compound	symmetry	system	method	remark	net magnetic moment [μB per atom]	measured
Ag₃Ti	P6₃/mmc	+2% equibiaxial strain in (0001)	GGA-PBEsol	-	0.23	-
Co5Si	Amm2	-	AM05	-	1.11	-
Ag₂FeInO₄	C2/m	-	LDA	-	0.00	-
BiMnRu₂	Fm3̄m	constrained to the MnRu₂Sb lattice	GGA-PBEsol	-	1.01	-
Hg₂Mn₂SeTe₃	P3m1	-	MVS	not the ground state	1.25	-
Gd3Te2Se	P-3m1	-	HSE06+SOC	not the ground state	3.58	-
MnO₆SeSr₂	I4/m	-	GGA-PBEsol	not the ground state	0.30	-
Ce₂FeKO₆	R3̄	-	r²SCAN	-	0.50	-
Al₃Co₂Cu₂Ru	I4mm	-	LDA	-	0.10	-
Li₂MnSe₄Sn	I4̄	-	RS-DDH	-	0.00	-
MnAg3S4	I-42m	-	GGA-PBEsol	-	0.25	-
Ir₂Mn	Cmmm	-	GGA-PBEsol	-	0.62	-
corundum V2O3	R-3c	-2% biaxial strain in the (10-10) plane	HSE	-	0.80	-
As₂EuNiV	I4̄m2	-	GGA-PBEsol	-	1.60	-
AgCaEuMg	F4̄3m	-	r²SCAN	not the ground state	1.87	-
NbNiSi₂	P4/nmm	-	GGA-PBEsol	-	0.04	-
BaCrNiAs2	I-4m2	+3.6% biaxial strain in the (100) plane	HSE	doubtful	0.40	-
GeMn₂Se₄	I4̄2m	-	LDA	-	0.00	-
InO₂V	R3̄m	-	HISS	-	0.50	-
B2 FeV	-	-	GGA-PBEsol	-	0.37	saturation moment per atom 0.49 μB (CuZn type, 0 K, ordered state)
MnPt₁₀W	C2/m	-	PBEsol+SOC	not the ground state	0.37	-
AgInMnS₃	P1	+2% equibiaxial strain in (001)	LDA	-	0.00	-
S₂Se₂TiV	P3̄m1	-	r2SCAN+D3(BJ)	-	0.17	-
F₆MoPb	R3̄m	constrained to the BaMoF₆ lattice	HSE	-	0.25	-